Calculated properties

Task: estimate the r2SCAN+rVV10 result for a single ruthenium adatom on the (111) surface of copper with quarter-monolayer iodine coverage (remark: the adatom is metastable, as it's lower once it enters or rearranges the surface; functionals disagree on its spin; the added element's arrangement is assumed).
Answer: distance to the closest Cu atom at the energetically most favorable site 2.40 Å, height h at the preferred adsorption site, above the top atom of the clean surface -0.28 Å, QTAIM (Bader) charge at the minimum-energy site 0.22 e and adatom spin moment magnitude (Hirshfeld) at the preferred adsorption site 1.85 μB